{"formula": "PrPtSb (praseodymium platinum antimonide)", "sg": "P6_3mc", "xc": "r2SCAN", "λ": 0.29, "proportion of the total e-ph coupling strength λ carried by the three lowest-lying branches [%]": 39, "T_c (superconducting, no 4f moments) [K]": 0.00, "T_c (anisotropic gap, no 4f moments) [K]": 0.00, "renormalized Sommerfeld coefficient γ_0(1 + λ_ep) [mJ/(K² mol of formula units)]": 2.3, "N(E_F) for both spins [per eV per atom]": 0.26}
{"formula": "Ag2HgGeTe2S2", "sg": "C2", "xc": "r2SCAN+rVV10 and r2SCAN", "directionally averaged high-frequency permittivity": 10.48}
{"formula": "Sr3C3Te", "sg": "P-6m2", "xc": "r2SCAN", "remark": "signs depend on the cell's orientation", "piezoelectric strain coefficient d22 [pC/N]": -27.6}
{"formula": "Ba2Ca2As2O", "sg": "I4/mmm", "xc": "r2SCAN + spin-orbit coupling", "remark": "The undoped crystal's own electrons and holes change the coefficient by 10 μV/K or more up to 10¹⁸ per cm³ at 900 K, and the second set's often at heavier doping and lower temperature too. Those values hang on the gap, and on giving electrons and holes the same relaxation time. r2SCAN usually makes a gap too narrow. HSE06 gives these bands a gap of 0.97 eV", "σ_a/τ (undoped, 600 K) [×10¹⁸ per Ω m s]": 0.0052, "σ_a/τ (undoped, 900 K) [×10¹⁸ per Ω m s]": 0.090, "intrinsic electrical conductivity in the c direction divided by the relaxation time at 600 K [×10¹⁸ per Ω m s]": 0.00073, "intrinsic electrical conductivity in the c direction divided by the relaxation time at 900 K [×10¹⁸ per Ω m s]": 0.011}
{"formula": "Y3BiO3 (yttrium bismuth oxide)", "sg": "C2/m", "xc": "r2SCAN + spin-orbit coupling", "remark": "The undoped crystal's own electrons and holes change the coefficient by 10 μV/K or more up to 10¹⁹ per cm³ at 600 K and up to 10¹⁹ at 900 K, and the second set's often at heavier doping and lower temperature too. Those values hang on the gap, and on giving electrons and holes the same relaxation time. r2SCAN usually makes a gap too narrow. HSE06 gives these bands a gap of 0.70 eV", "carrier concentration n = p in the undoped material at 300 K [cm⁻³]": 1.3e+16, "carrier concentration n = p in the undoped material at 600 K [cm⁻³]": 3.1e+18, "carrier concentration n = p in the undoped material at 900 K [cm⁻³]": 2.3e+19}
{"formula": "Ba2ZnB6O12", "sg": "P-1", "xc": "r2SCAN", "phonon free energy at 50 K [meV atom⁻¹]": 107, "phonon free energy at 100 K [meV atom⁻¹]": 105, "phonon free energy at 200 K [meV atom⁻¹]": 96, "phonon free energy at 298 K [meV atom⁻¹]": 81, "phonon free energy at 600 K [meV atom⁻¹]": 6, "phonon free energy at 1000 K [meV atom⁻¹]": -142}
{"formula": "LaPN2", "sg": "C2/c", "case": "absolute temperature 600 K", "xc": "r2SCAN", "frequency below which phonons contribute 50% of κ_L [cm-1]": 54, "frequency below which phonons contribute 90% of κ_L [cm-1]": 193}
{"formula": "In3AlSb4 (indium aluminum antimonide)", "sg": "I-42m", "xc": "r2SCAN", "Fröhlich-model mass m* of valence-band holes [mₑ]": 0.27, "Fröhlich effective mass for electrons [mₑ]": 0.039}